1. Pb3GeSe4 [C2/m]: r2SCAN+rVV10 mean distance from Ge to its 3 nearest neighbours 2.539 Å
2. Y3Cu4SiGe3 [Imm2]: r2SCAN mean distance from Ge to its 3 nearest neighbours 2.509 Å
3. Ba2GeP2 [P21/c]: r2SCAN mean distance from Ge to its 3 nearest neighbours 2.341 Å
4. Cs4Pb3GeSb4 [Cm]: HSE06 mean distance from Ge to its 3 nearest neighbours 2.826 Å, mean distance from Pb to its 3 nearest neighbours 3.002 Å